According to r2SCAN meta-GGA, monoclinic ZrGe2SiO8 (No. 6) has an average distance from Ge to its 6 nearest neighbors of 1.903 Å and an average distance from Zr to its 6 nearest neighbors of 2.066 Å.
At the DFT (PBEsol) level, orthorhombic SnGe3O8 (No. 21) shows an average distance from Ge to its 6 nearest neighbors of 1.912 Å.
According to DFT (PBE), TiRuGe2O8 (Imm2) has an average distance from Ge to its 6 nearest neighbors of 1.932 Å.
At the DFT-LDA level, triclinic SnHfGe2O8 (No. 2) shows an average distance from Ge to its 6 nearest neighbors of 1.905 Å.
At the r2SCAN meta-GGA level, monoclinic GeS2O6 (No. 14) shows an average distance from Ge to its 6 nearest neighbors of 1.888 Å.
According to DFT (PBE), monoclinic Co2PdPtGe4 (No. 6) has an average distance from Ge to its 6 nearest neighbors of 2.504 Å.
At the r2SCAN meta-GGA level, monoclinic Sn2Mg2SiGeO10 (No. 8) shows an average distance from Ge to its 6 nearest neighbors of 1.941 Å and an average distance from Si to its 6 nearest neighbors of 1.852 Å.
At the DFT (PBEsol) level, monoclinic Ge2ZrTiO8 (No. 10) shows an average distance from Ge to its 6 nearest neighbors of 1.925 Å.